{"compound": "oxygen vacancy (V_O) in the vicinity of the SiO2/Si(001) interface", "system": "0.5 Å into the amorphous SiO2 from interface 1", "method": "TASK", "remark": "one site in one model; one charge is only metastable; the same calculation in HSE06 missed its lab check", "trap energy E_T − E_V for the +2/+1 transition, referenced to the Si valence band [eV]": -0.14, "trap energy E_T − E_V for the +2/0 transition, referenced to the Si valence band [eV]": -1.48, "trap energy E_T − E_V for the +1/0 transition, referenced to the Si valence band [eV]": -2.81}
{"compound": "Si vacancy near the Si2N2O/Si(001) interface", "system": "0.9 Å into the Si from interface 2, at a site bonded to 1 N + 1 O + 2 Si", "method": "TASK", "remark": "one site in one model; one charge is only metastable; includes a wider rearrangement of the stack; the carrier is trapped on other atoms nearby; the same calculation in HSE06 missed its lab check", "trap energy E_T − E_V for the -1/-2 transition, referenced to the Si valence band [eV]": 1.08}
{"compound": "Si-site N complexed with H in the vicinity of the Si(001)–Si3N4 interface", "system": "2.1 Å into the Si from interface 1", "method": "TASK", "remark": "one site in one model; one charge is only metastable; includes a wider rearrangement of the stack; the same calculation in HSE06 missed its lab check", "trap energy E_T − E_V for the +2/+1 transition, referenced to the Si valence band [eV]": -0.18, "trap energy E_T − E_V for the +2/0 transition, referenced to the Si valence band [eV]": -0.72, "trap energy E_T − E_V for the +1/0 transition, referenced to the Si valence band [eV]": -1.26}
{"compound": "Si vacancy near the HfO2/Si(001) interface", "system": "3.0 Å into the Si from interface 2, the lower (001) face of Si against HfO2, at a site bonded to 4 Si", "method": "HISS", "remark": "one site in one model; a nearby site is lower; a lower state of another sort isn't counted; not converged with the cell's size; a broken-symmetry spin state; the same calculation in HSE06 missed its lab check", "trap energy E_T − E_V for the +1/0 transition, referenced to the Si valence band [eV]": 0.38}
{"compound": "a Si vacancy near the interface of Si4O5N2 on Si(001)", "system": "7.7 Å into the Si from interface 1, at a site bonded to 4 Si", "method": "HISS", "remark": "one site in one model; the same calculation in HSE06 missed its lab check", "trap energy E_T − E_V for the -1/-2 transition, referenced to the Si valence band [eV]": 1.39}
{"compound": "O_i near the interfaces of HfO2 with a SiO2 interlayer on Si(110)", "system": "1.1 Å into the amorphous SiO2 from interface 1, the upper (110) face of Si against SiO2, bonded to 2 Si at charge 0, bonded to 2 Si at charge -2", "method": "DFT-r2SCAN", "remark": "one site in one model; a metastable level in HSE06; its rebonding leaves an atom further out short of a bond; the same calculation in HSE06 missed its lab check", "trap energy E_T − E_V for the -1/-2 transition, referenced to the Si valence band [eV]": 0.28}
{"compound": "H_i near the interfaces of ZrO2 with a SiO2 interlayer on Si(001)", "system": "0.4 Å into the amorphous ZrO2 from interface 2, the first interface of SiO2 with ZrO2, bonded to 1 O at charge +1, bonded to 2 Zr at charge -1", "method": "DFT-HSE06", "remark": "one site in one model; one charge is only metastable; includes a wider rearrangement of the stack; the H stays a proton, with its electrons on the stack's own atoms; this method missed its lab check", "trap energy E_T − E_V for the +1/0 transition, referenced to the Si valence band [eV]": 1.70, "trap depth below the Si conduction band, +1/0 transition [eV]": -0.58, "+1/0 trap level above the valence band edge of amorphous SiO2 [eV]": 5.17, "CTL (+1/0) depth below the a-SiO2 CBM [eV]": 2.30, "+1/0 trap level above the valence band edge of amorphous ZrO2 [eV]": 4.80, "CTL (+1/0) depth below the a-ZrO2 CBM [eV]": 0.26}
{"compound": "H_i near the interfaces of Hf0.5Zr0.5O2 with a SiO2 interlayer on Si(001)", "system": "2.3 Å into the amorphous Hf0.5Zr0.5O2 from interface 2, the first interface of SiO2 with Hf0.5Zr0.5O2, bonded to 1 O at charge +1, bonded to 2 Hf at charge -1", "method": "DFT-HSE06", "remark": "one site in one model; a metastable level; includes a wider rearrangement of the stack; the H stays a proton, with its electrons on the stack's own atoms; this method missed its lab check", "trap energy E_T − E_V for the 0/-1 transition, referenced to the Si valence band [eV]": 0.13, "trap depth below the Si conduction band, 0/-1 transition [eV]": 1.00, "0/-1 trap level above the valence band edge of amorphous SiO2 [eV]": 3.60, "CTL (0/-1) depth below the a-SiO2 CBM [eV]": 3.87, "0/-1 trap level above the valence band edge of amorphous Hf0.5Zr0.5O2 [eV]": 3.27, "CTL (0/-1) depth below the a-Hf0.5Zr0.5O2 CBM [eV]": 2.04}
{"compound": "Si vacancy near the Al2O3/Si(001) interface", "system": "3.0 Å into the Si from interface 2, the lower (001) face of Si against Al2O3, at a site bonded to 4 Si", "method": "DFT-r2SCAN", "remark": "one site in one model; a broken-symmetry spin state; the same calculation in HSE06 missed its lab check", "trap energy E_T − E_V for the 0/-1 transition, referenced to the Si valence band [eV]": 0.38}